{"compound": "dimerized Si(100) (2×1) with a single Br chemisorbed on every dimer atom", "system": "one impact of a neutral 35 eV Ar atom, incident along the normal, aimed at a point 0.1 Å from the highest Si atom, on a line that passes 0.77 Å from Br 2.1 Å above the top and 0.10 Å from Si at the top, slab at 0 K, depths below the host's highest atom, negative above it", "method": "r2SCAN molecular dynamics", "remark": "one trajectory, not a mean", "slab kinetic energy at 32.4 fs [eV]": 17.56, "slab kinetic energy at 41 fs [eV]": 19.28, "slab kinetic energy at 69.5 fs [eV]": 25.65, "slab kinetic energy at 82.8 fs [eV]": 21.60, "slab kinetic energy at 95.6 fs [eV]": 18.31, "slab kinetic energy at 122.6 fs [eV]": 16.29}
{"compound": "clean W(100)", "system": "one impact of a neutral 25 eV He atom, normally incident, aimed 1.46 Å from one top-layer W atom and 1.59 Å from another, substrate temperature 0 K, depths relative to the highest substrate atom, negative above it", "method": "r2SCAN molecular dynamics", "remark": "one trajectory, not a mean", "slab kinetic energy at 97.1 fs [eV]": 3.73, "slab kinetic energy at 142.6 fs [eV]": 5.76, "slab kinetic energy at 226.6 fs [eV]": 4.80}
{"compound": "clean Pt(111)", "system": "one impact of a neutral 6.8 eV Xe atom, 45° off-normal incidence, aimed along a line 0.97 Å from one top-layer Pt atom and 1.34 Å from another, substrate temperature 0 K, depths relative to the highest substrate atom, negative above it", "method": "r2SCAN molecular dynamics", "remark": "one trajectory, not a mean", "slab kinetic energy at 1.3 fs [eV]": 0.00, "slab kinetic energy at 24 fs [eV]": 0.00, "slab kinetic energy at 44.4 fs [eV]": 0.00, "slab kinetic energy at 64.8 fs [eV]": 0.00, "slab kinetic energy at 85.7 fs [eV]": 0.02, "slab kinetic energy at 108.2 fs [eV]": 0.18}